First-principles data

| compound | symmetry | case | method | remark | total magnetic moment per cell [μB] | largest atomic spin magnetic moment [μB] |
|---|---|---|---|---|---|---|
| hexagonal ordered W₀.₇₅Mo₀.₂₅Se₂ | #187 | arsenic-for-selenium substitution (As_Se) (site 1 of 4), 1/24 substitution | r²SCAN+rVV10 | doubtful | 0.226 | 0.042 |
| trigonal Sc₃Ga₂AlN₆ | #156 | mercury-for-gallium substitution (Hg_Ga) (site 1 of 2), 1/6 substitution | GGA-PBE | doubtful: the moment doesn't fit the electron count, so bands are partly filled on this k-mesh | 0.750 | 0.105 |